Computed values

compound  system  functional  pre-kick H-N surface-attachment bond length [angstrom]  QTAIM charge of the kicked H atom prior to the kick [e]  mean Bader charge ⟨q_N⟩ of its bonding partners before the recoil [e]
β-Si3N4(0001) with F and NH coverages of 6.0 and 6.0 nm⁻²  recoil ejection of H from the surface, kick 25° from the outward normal at a random open azimuth to the H atom, which has 1 H-N bond to the surface and lies 0.45 Å below the highest atom, 1.50 nm² cell at 0 K  DFT-r2SCAN  1.02  0.48  -1.99